DFT results

At the RPA@r2SCAN level, Mg2AlO4 (#139) shows an enthalpy of formation of -2.5 eV atom⁻¹.
According to HSE06, LaAuZn (#62) has an enthalpy of formation of -0.7 eV atom⁻¹.
According to HSE06, Mn7Ga2O6 (#12) has an enthalpy of formation of -1.3 eV atom⁻¹.
At the MACE-MPA-0+D3(BJ) (machine-learned potential) level, K2CaCd2Te4 (C2/m) shows an enthalpy of formation of -0.9 eV atom⁻¹.
At the PBEsol level, NaCu2InTiSe4 (#111) shows an enthalpy of formation of -0.6 eV atom⁻¹.
At the LDA level, HfCuSn (#189) (remark: doubtful: it includes the strain energy of another functional's geometry) shows an enthalpy of formation of -0.2 eV atom⁻¹.
At the PET-OMat-S+D3(BJ) (machine-learned potential) level, CuScSeTe (#160) shows an enthalpy of formation of -0.7 eV atom⁻¹.
At the MACE-MPA-0 (machine-learned potential) level, Mn3FePd2Ni6 (#25) shows an enthalpy of formation of -0.1 eV atom⁻¹.
According to HSE06, infinite-layer SrNiO2 (remark: doubtful: it includes the strain energy of another functional's geometry) has an enthalpy of formation of -2.0 eV atom⁻¹.
At the BEEF-vdW level, Ti3NbSe8 (#164) (remark: doubtful: it includes the strain energy of another functional's geometry) shows an enthalpy of formation of -1.0 eV atom⁻¹.
According to rev-vdW-DF2, NdOBiS2 (#129) has an enthalpy of formation of -1.8 eV atom⁻¹.
At the HSE06 level, AgCdAlTe3 (#8) shows an enthalpy of formation of -0.5 eV atom⁻¹.